Computed values

At the r²SCAN level, SrAl2HfO6 (P4/mmm) shows a mean atomic volume of 10 Å^3/atom.

At the PET-OMat-S (machine-learned potential) level, WMoSi4 (P2) ((100) plane strained biaxially by +1.5%) shows a mean atomic volume of 14 Å^3/atom.

At the r2SCAN+D3(BJ) level, SnTe2 (P63mc) shows a mean atomic volume of 32 Å^3/atom.

At the PBEsol level, PdNi6Cu2Sn3 (P-3m1) (at 1.5 GPa) shows a mean atomic volume of 13 Å^3/atom.